First-principles data

r2SCAN+rVV10 predicts that non-polar orthorhombic (Pbcn) HfO2 with La on 6.25% of the cation sites and compensating vacancies on 1.56% of the O sites, with the dopants filling adjacent cation planes in turn, normal to the polar phase's b axis (stress-free, Hf30La2O63 cell) has an effective number of nearest neighbors of La of 6.5, an average length of bonds to La of 2.415 angstrom, an effective number of nearest neighbors of Hf of 5.8, an average length of bonds to Hf of 2.082 angstrom, an effective number of nearest neighbors of O of 2.9 and an average length of bonds to O of 2.089 angstrom.